Calculated properties

BLYP gives an Ir substitutional on Cu in Al<sub>3</sub>Cu<sub>2</sub> [P-3m1] (1 in 12) (remark: doubtful: it includes the strain energy of another functional's geometry) a substitution energy of -2.75 eV.

vdW-DF2 predicts that Sn<sub>2</sub>Zr<sub>8</sub>C<sub>4</sub>SbAs [Imm2] (remark: doubtful: it includes the strain energy of another functional's geometry) has a formation energy of -0.72 eV/atom.

PBEsol+SOC gives an As substitutional on Se in SnSSe [I2<sub>1</sub>2<sub>1</sub>2<sub>1</sub>] (25% As) a M<sub>tot</sub> per cell of 0.997 μB, a highest spin magnetic moment among all atomic sites of 0.369 μB and a largest magnitude of the atomic orbital moment μ<sub>L</sub> of 0.001 μB.

DFT (r2SCAN) gives a Ca substitutional on Ti in 1T-titanium(IV) selenide (1 in 9) (remark: doubtful: the average over energy may be far from the value at the Fermi level itself, and can even change the other way) a density of states within about 0.4 eV of the Fermi energy of 0.268 states/eV per atom.

hybrid DFT (HSE06) predicts that a sheet of PtNb2Te6 [C2/m] (1 layer) (remark: doubtful: it includes the strain energy of another functional's geometry) has a formation energy of -0.52 eV/atom.

DFT (r2SCAN) gives the (100) surface of NdOBr [P4/nmm] (4.0 Å film) an electron affinity of 4.30 eV.

DFT (PBEsol) gives NiRh<sub>4</sub>Ir<sub>4</sub> [I4/mmm] a mean atomic volume of 13.4 A^3/atom.

GAM gives Zr2PdPt3Si4 [C222] (remark: doubtful: it includes the strain energy of another functional's geometry) a formation energy of -0.86 eV/atom.

MACE-MPA-0 (machine-learned potential) gives ZrSc<sub>2</sub>YSb<sub>2</sub> [I4mm] a shear modulus (VRH average) of 38.27 GPa, a Hill-averaged Young's modulus of 97.89 GPa, a C<sub>11</sub> of 98.31 GPa, a C<sub>12</sub> of 54.77 GPa, a C<sub>13</sub> of 54.76 GPa and a C<sub>33</sub> of 151.1 GPa.

DFT (PBEsol) gives the (110) surface of MnP-type PtGe [Pnma] (7.8 Å film) a density of states within about 0.2 eV of the Fermi energy of 0.419 states/eV per atom.

rVV10 gives a 2D slab of diphosphorus trisulfide [Pmn2<sub>1</sub>] (4 layers) a conduction-band effective mass of 1.47 m_0.

MS0 predicts that the (11-20) face of AlWV [P3m1] (4.3 Å film) (remark: doubtful: it includes the strain energy of another functional's geometry) has a surface energy σ of 2.75 J m-2.